Simulation summary

SevenNet-l3i5 (machine-learned potential) run on magnesium palladium oxide (MgPdO3) (P6322) finished: enthalpy of formation = -1.1 eV atom⁻¹
PBEsol run on ordered Mg0.4Zn0.6S (I4/mmm) finished: enthalpy of formation = -0.9 eV atom⁻¹
PBEsol run on CaCdSn3O8 (Cm) finished: enthalpy of formation = -1.9 eV atom⁻¹
MACE-MPA-0 (machine-learned potential) run on β-molybdenum monoboride (remark: without LO-TO splitting) finished: maximum zone-center phonon frequency (no LO-TO splitting) = 675 1/cm
PET-MAD-S 1.6 (machine-learned potential) run on intermetallic YPb2 (Cmcm), biaxially strained by +1.5% in the (100) plane, cell otherwise fixed (remark: without LO-TO splitting) finished: maximum zone-center phonon frequency (no LO-TO splitting) = 137 1/cm
r2SCAN run on intermetallic Au6LiAgZn4 (I4/mmm) finished: calculated energy band gap = 0.0 eV
r2SCAN run on Hg2Zn2TeS3 (Cm) finished: mean bond length between the Hg site and its 4 nearest neighbours = 2.628 Å
PBEsol+DMFT run on LiAg3TiSeS3 (R3m) finished: calculated energy band gap = 1.4 eV
PET-OMAD-S (machine-learned potential) run on RbLi2InBr5Cl (P1), pressure: 4 GPa finished: cell volume per atom = 26 Å³/atom
GAM run on NaIn3P2Te2 (P-4m2), on the lattice of AgIn3P2Te2 (remark: without LO-TO splitting) finished: maximum zone-center phonon frequency (no LO-TO splitting) = 295 1/cm
BEEF-vdW run on GaAl2As2Sb (Imm2) finished: aggregate shear-wave velocity VS = 2.911 km s⁻¹, Debye temperature from elastic wave velocities = 324.9 K
HSE12s run on ordered NbAs0.125P0.875 (Cmm2), (010) in-plane biaxial strain of -0.8% finished: E_strained − E_unstrained = 2.232 meV/atom, avg. in-plane stress (+ = tension) = -2.856 GPa
r2SCAN run on intermetallic Ag3Pd (I4/mmm), keeping the Ag3Cu lattice finished: density of electronic states g(E) within roughly 0.2 eV on either side of the Fermi level = 0.266 states/eV per atom, average electron speed at the Fermi level = 11.21 10⁵ m/s
PBEsol run on AlB4N5 (I-4), biaxially strained by +4.5% in the (001) plane, cell otherwise fixed finished: E_strained − E_unstrained = 60.19 meV/atom, avg. in-plane stress (+ = tension) = 29.72 GPa
PBEsol+DMFT run on Zr6CoSe2 (P-62m) finished: maximum dynamically screened moment of a d shell in the paramagnetic state = 0.110 Bohr magnetons, highest instantaneous on-site magnetic moment of the d electrons = 1.454 Bohr magnetons, effective mass enhancement = 1.047
optB88-vdW run on titanium sulfide (Ti3S) (Cmcm) finished: density of electronic states g(E) within roughly 0.2 eV on either side of the Fermi level = 0.778 states/eV per atom